Computed values

Calculations on Rh interstitial in a-Si3N4 (charge state 0, ground-state site in each structural model, averaged over models) with PBEsol on r2SCAN geometries (remark: not checked against measurements; a learned potential made the glass; the guest binds to a flaw of the glass in some cells) yield a heat of solution relative to bulk Rh of 1.80 eV and an incorporation energy relative to an isolated Rh atom of -4.87 eV.

Calculations on an O atom (bonded to 2 Si at 1.61 Å with an angle of 144°; 5.1 Å into the amorphous SiO2 from the electrode's outer plane) in a stack of amorphous SiO2 between Pt(111) electrodes with PBEsol ΔSCF on r2SCAN geometries (remark: atoms' shifts narrowly missed their lab check; one small model of the interface; the stack has a lower, rebuilt form; the oxide's binding energies are probably too high) yield an O 1s core-electron binding energy (CEBE) from the Fermi level, with one-line calibration to experiment of 532.24 eV.

Calculations on an isolated pair of neutral Mo and Rh atoms (lowest electronic state found, head-on collision, by centre-of-mass energy) with scalar-relativistic LDA (remark: not checked against measurements) yield a r_min(E = 1 eV) of 1.622 Å, a r_min(E = 3 eV) of 1.577 Å, a r_min(E = 10 eV) of 1.476 Å, a r_min(E = 30 eV) of 1.325 Å, a r_min(E = 100 eV) of 1.113 Å and a r_min(E = 300 eV) of 0.905 Å.

With r2SCAN, we obtain for S substituting for Al at the coincidence interface of Al-terminated θ-CuAl2(001) with Ti(0001) (substituting on the most open Al site, one solute atom per 1.08 nm², matched at 3:15 surface cells, rotated by 15°, Ti strained by 0.1% and -3.6%) (remark: not checked against measurements; an idealized interface, with no sites tried inside the Ti; the partner has distorted; a lower, rearranged form isn't counted; the host has moments that may be an artifact; the interface was relaxed in a higher electronic state; the solute relaxes over 1 Å off that site) a solute segregation energy, referenced to a substitutional site in bulk CuAl2 (negative values favour segregation) of -1.53 eV.

With HSE06, we obtain for the point defect Ni_Si in 4H-carborundum (at the 2b Wyckoff position with 4 C nearest neighbours, average distance 1.89 Å) (remark: less sure for a partly filled d or f shell; the host's gap may be too narrow; this method missed its lab check) an ε(0/+) − E_v of 0.41 eV, an E_c − ε(0/+) of 2.73 eV, an ε(-/0) − E_v of 0.85 eV, an E_c − ε(-/0) of 2.29 eV, an ε(2-/-) − E_v of 2.28 eV and an E_c − ε(2-/-) of 0.86 eV.

With rev-vdW-DF2, we obtain for the step from cyclo[C(C(C)(CH3))CHCHC(CH2)CHCH]* and O* (initial state) to cyclo[C(C(C)(CH3))CHCHC(CH)CHCH]* and OH* (final state) on the Ru(10-11) facet (remark: this method missed its lab check) an activation barrier with respect to the separately adsorbed reactants of 1.33 eV.

With transition-state theory on ωB97M-V//r2SCAN+rVV10, we obtain for the ligand transfer O* + COCl2 → O-COCl* + Cl*, which hands Cl to a top Hf atom (originally bonded to 5 O) on bare amorphous HfO2 (1.19 nm² cell) (remark: not checked against measurements; one patch of a glass that a learned potential made) a log10 of the rate constant (s⁻¹) from the adsorbed state at 150 °C of 6.4, a log10 of the rate constant (s⁻¹) from the adsorbed state at 250 °C of 7.6 and a log10 of the rate constant (s⁻¹) from the adsorbed state at 350 °C of 8.5.

Calculations on IrCl(CO)2* dissociation into IrCl(CO)* and CO* on the Al/Ir-terminated IrAl(110) surface with harmonic transition-state theory on rev-vdW-DF2 (remark: this method missed its lab check on barriers; the barrier may be too low, as DFT didn't follow the whole path) yield a base-10 logarithm of the forward reaction rate constant in s⁻¹ at 200 °C of 11.2, a base-10 logarithm of the forward reaction rate constant in s⁻¹ at 300 °C of 11.5, a base-10 logarithm of the forward reaction rate constant in s⁻¹ at 400 °C of 11.6 and a log10 of the backward rate constant in site⁻¹ s⁻¹ at 300 °C and unit coverages of 5.1.

Calculations on the first transition state in the aqueous cleavage of the Ge-Ge bond of GeH2(OH)-GeH3 (a cluster model of germanium) by OH⁻ (3 further explicit waters, etchant at 1 mol/L, associative path; at this point: Ge-O forms and H transfer) with ωB97M-V/SMD//B3LYP-D4 yield a Ge(central)–Ge(leaving) Wiberg index of 0.96, a charge of the central Ge in Knizia's intrinsic atomic orbital scheme of 0.67 e, a partial charge on the leaving germanium from intrinsic atomic orbital analysis of 0.24 e and a Ge-O Wiberg bond order (forming bond) of 0.22.

Calculations on wurtzite Al0.75Sc0.25N with Si on 2.08% of the cation sites and C on 2.08% of the anion sites (stress-free, one quasi-random Al35Sc12SiCN47 cell) with r2SCAN+rVV10 yield a Q_Bader(Al), mean of 2.49 e, a Q_Bader(Sc), mean of 1.89 e, a Q_Bader(Si), mean of 3.06 e, a Q_Bader(N), mean of -2.34 e and a Q_Bader(C), mean of -3.02 e.

With r2SCAN + a Boltzmann size-effect model, we obtain for B19 WIr (single-crystalline, (111) top surface, I ∥ [1-10], specularity parameter p = 0 at all surfaces) (remark: not checked against measurements; its bulk resistivity comes from a calculation that missed its lab check) a 295 K resistivity of a square nanowire, 5 nm × 5 nm cross-section of 26.2 micro-ohm cm, a 295 K resistivity of a square nanowire, 10 nm × 10 nm cross-section of 19.0 micro-ohm cm and a 295 K resistivity of a square nanowire, 20 nm × 20 nm cross-section of 15.3 micro-ohm cm.

With HSE06, we obtain for N_O in amorphous In-Ga oxide (In:Ga = 3:1) (parent site O, CN = 4: Ga (1.85 Å), In (2.17, 2.31, 2.32 Å)) (remark: a learned potential made the glass; not checked against measurements, and a related check on crystals missed; the RPA puts such levels lower in energy; one site in one model; includes a lasting rearrangement of the glass) an E_c − ε(-/+) of 0.63 eV.

Calculations on an O atom (neighbours Ga at 1.82 Å (which has 4 O), Ga at 1.89 Å (4 O), Ga at 2.11 Å (5 O); 2.31 Å from the defect) at an O vacancy (charge +2; the missing O was bonded to 4 Ga; nearest metals Ga at 2.1 Å, Ga at 2.2 Å, Ga at 2.3 Å, Ga at 2.4 Å and Ga at 3.3 Å) in a-Ga2O3 (1 eV broadening applied, energy calibrant: measured ZnO peak) with r2SCAN with half a core hole (remark: such values missed their lab check; a learned potential made the glass) yield a photon energy at which the O K-edge absorption cross section first reaches 0.25 Mb of 532.54 eV, an O K-edge XAS centroid (528–548 eV) of 538.92 eV, a 1st peak energy in O K-XANES (of 2 peaks) of 534.9 eV and an energy of the 2nd of 2 maxima in the oxygen K-edge X-ray absorption spectrum of 538.4 eV.

With DD-PBE0, we obtain for O2 as a molecular interstitial in an amorphous oxide with cation composition In:Zn = 1:1 (at a site beside a void where it rests at charge 0 as a triplet O2 molecule, with O bonded to Zn at 2.39 Å, and O bonded to Zn at 2.46 Å) (remark: a learned potential made the glass; not checked against measurements, and a related check on crystals missed; one site in one model; includes a lasting rearrangement of the glass) a defect correlation energy U_eff of 0.36 eV.

Calculations on the etch step NF3(g) → F (on 2 Mo) + NF2 (near the surface, with no covalent bond to it) (NF3 breaking its N-F bond) on monolayer MoS2, with one top S in 16 missing (1.40 nm² supercell) with r2SCAN+rVV10 (remark: the path was followed in a higher electronic state; charges from the smooth valence density) yield an overall Bader (AIM) charge on the atoms of gas-phase origin with the products adsorbed on the surface of -0.74 e.

With r2SCAN ΔSCF on r2SCAN+rVV10 geometries, we obtain for a Cl atom (in BCl2; bonded to B, and to Ir of the surface) of the adsorbed product of the step BCl3 → BCl2* + Cl* on adsorbate-free Ir(111) (at a coverage of 0.98/nm²) (remark: its lab check passed, but had no case like this; the product may have lower forms) a Cl 2p3/2 core-level binding energy (CLBE, Fermi-level reference, aligned to one measured peak) of 198.60 eV.

Calculations on the gas-phase dissociative ionization e⁻ + GeClI → GeI + Cl⁺ + 2 e⁻ with CCSD(T)//ωB97X-D3(BJ) (remark: not checked against measurements) yield a minimum energy thermochemically required for the reaction at 0 K of 16.78 eV.

Calculations on the reaction Al(CH3CH(CH2)CH3)2(iPr-amd)* → Al(CH3CH(CH2)CH3)2* + iPr-amd* on Al/Co-terminated CoAl(110) (iPr-amd: N,N'-diisopropylacetamidinate) with harmonic transition-state theory on RPBE//rev-vdW-DF2 (remark: the reactant is unbound in this method, so this means little) yield a base-10 logarithm of the forward reaction rate constant in s⁻¹ at 200 °C of 12.6, a base-10 logarithm of the forward reaction rate constant in s⁻¹ at 300 °C of 12.7 and a base-10 logarithm of the forward reaction rate constant in s⁻¹ at 400 °C of 12.9.

With LAK on r2SCAN geometries, we obtain for an O atom (bonded to 2 In and 1 Zn; 2.74 Å from the defect) at an O vacancy (charge 0; the missing O was bonded to 1 In, 1 Ga and 1 Zn; nearest metals Zn at 1.7 Å, In at 2.0 Å, Ga at 2.6 Å, Zn at 3.2 Å and Ga at 3.6 Å) in amorphous mixed oxide of indium, gallium and zinc in the atomic proportions 1:3:2 (remark: such values missed their lab check; a learned potential made the glass) a nuclear quadrupole coupling constant C_Q of ¹⁷O of 3.76 MHz.

Calculations on interstitial O in amorphous InGaZnO4 (at a site where it rests at charge 0 as a peroxide ion, with O bonded to Ga at 1.86 Å, Ga at 2.25 Å, and O bonded to Zn at 1.92 Å) with DD-PBE0 (remark: a learned potential made the glass; not checked against measurements, and a related check on crystals missed; one site in one model; includes a lasting rearrangement of the glass) yield an E_c − ε(2-/0) of 1.68 eV and an ε(2-/0) − E_v of 1.75 eV.

With HSE06, we obtain for the point defect K_B in h-boron nitride (remark: this charge state isn't settled) a d_min(K–N), q = +1 of 2.49 Å, a potassium displacement from the lattice site in the +1 charge state of 1.31 Å, a d_min(K–N), q = 0 of 2.46 Å, a potassium displacement from the lattice site in the 0 charge state of 1.42 Å, a d_min(K–N), q = -1 of 2.52 Å and a potassium displacement from the lattice site in the -1 charge state of 1.42 Å.

With ωB97M-V/SMD//B3LYP-D4 with 12 explicit outer waters, we obtain for the reaction [Cu(HO2)2(H2O)3] + HO2⁻ ⇌ [Cu(HO2)3(H2O)2]⁻ + H2O in aqueous solution (ligand, in any protonation state: peroxide) (remark: this method missed its lab check; the method's mean absolute error on like measurements is 1.8 log units) a binding constant expressed as log10 K at 25 °C of 1.1 and a standard free energy of reaction (ΔG°_r, 25 °C) of -6.0 kJ mol⁻¹.

With RPBE//r2SCAN+rVV10, we obtain for the etch step *Ga + *AsH2 + HF(g) → *Ga-F + AsH3(g) (HF turning AsH2 into AsH3; once the site has reacted with 1 HF) on GaAs(110), with one OH on each top Ga and one H on each top As (surface unit cell of 1.35 nm²) (remark: not checked against measurements; the surface is metastable, as it has a lower form) a reactant adsorption energy before reaction (negative means binding) of -0.54 eV.

Calculations on the point defect Ce_C in diamond (carbon) with HSE06 (remark: not converged with the cell's size; less sure for a partly filled d or f shell; the host's gap may be too narrow; not checked against measurements) yield an ε(+/2+) − E_v of 0.66 eV, an E_c − ε(+/2+) of 4.64 eV, an ε(0/+) − E_v of 1.35 eV, an E_c − ε(0/+) of 3.95 eV, an ε(-/0) − E_v of 4.74 eV and an E_c − ε(-/0) of 0.56 eV.

Calculations on an O atom (bonded to 3 Ga; 3.44 Å from the defect) at interstitial H (charge -1; as a hydroxyl; nearest metals Ga at 2.4 Å, Ga at 2.6 Å, Ga at 2.6 Å, Ga at 2.8 Å and Zn at 2.8 Å) in amorphous oxide of Ga and Zn in the atomic ratio 5:1 with r2SCAN (remark: not checked against measurements; a learned potential made the glass; it may ionize in a larger cell; metals trap two of the electrons, and in HSE06 such forms are almost never as stable as charge +1; includes a lasting rearrangement of the glass; without the cell's charged background, about 0.2 eV higher per unit of positive charge; with the core hole its sign may differ) yield an O 1s binding energy shift without final-state effects, relative to the O average in the defect-free film of -0.19 eV and an initial-state ΔBE(O 1s) vs. the same atom without the defect of 0.08 eV.

Calculations on the gas-phase reaction Co(iPr-amd)2 → Co(iPr-amd)(CH3) + CH3CH(CH3)NC(CH3)NCHCH3 (iPr-amd: N,N'-diisopropylacetamidinate) with r2SCAN+rVV10//PBE0-D3(BJ) (remark: the same calculation in ωB97M-V missed its lab check on main-group barriers; the saddle lies below the separated products) yield a ΔH‡ at 298 K for one step of 187.7 kJ mol⁻¹.

With rev-vdW-DF2//r2SCAN+rVV10, we obtain for the removal of one surface atom as RuCl4(g) on initially bare RuAl(110), after adsorbing 16.0 Cl per nm² (1.00 nm² cell) (remark: not checked against measurements; a rebuilt layer, which a real surface needn't reach; an upper bound; its electronic state is in doubt; r2SCAN+rVV10's magnetism here may be an artefact) a ΔE_rem (minimum over sites found, any ligands supplied by the surface) of 4.67 eV.

Calculations on polar orthorhombic (Pca21) Hf0.5Zr0.5O2 with Lu on 12.5% of the cation sites and compensating vacancies on 3.12% of the O sites (σ = 0, single SQS configuration, Hf14Zr14Lu4O62) with LDA (remark: not checked against measurements) yield a unit-cell parameter a of 5.184 Å, a unit-cell dimension along the b axis of 5.025 Å and a lattice parameter c of 5.063 Å.

With ωB97M-V//ωB97X-D3(BJ), we obtain for the gas-phase dissociation PdMe2⁻ → PdMe⁻ + CH3 (remark: not checked against measurements) a ΔE of dissociation at 0 K of 1.98 eV.

Calculations on the reaction Ru(dmbd)(CO)2* + H2 → Ru(dmbd)(CO)(H2)* + CO on a-TiO2 (OH coverage 4.1 nm⁻²) after Ru(dmbd)(CO)3(g) → Ru(dmbd)(CO)2(ads) + CO(g) (1.46 nm² surface unit cell) with r2SCAN+rVV10 (remark: one patch of a glass that a learned potential made) yield a final-state (FS) bond length of the new Ru–H bond of 1.82 Å.

With PBEsol with a finer k-mesh on r2SCAN+rVV10 geometries, we obtain for a slab of hexagonal wurtzite AlN(0001) in contact on both sides with the (0001) surface of short-circuited ruthenium electrodes (10 cation planes thick, hcp Ru strained to fit the film, abrupt single-domain model) (remark: the same calculation in r2SCAN+rVV10 missed its lab check; sensitive to the k-mesh; includes any change in the interface's bonding) a ΔΦ_B for electrons (P away from electrode − P toward electrode) of -0.14 eV.

Calculations on the H3PO4-aided reaction of SiF3-N(SiH3)2 (SiN cluster model) with liquid water to break the Si-N bond (microsolvated by 3 extra waters, 1 mol/L etchant, associative route, not the most favorable path found) with ωB97M-V/C-PCM//B3LYP-D4 (remark: this method missed its lab check; ωB97M-V's Si-N barriers are far below those from measured etch rates) yield a Gibbs free energy barrier at 25 °C (largest rise from the reactants or any preceding minimum) of 67.5 kJ mol⁻¹.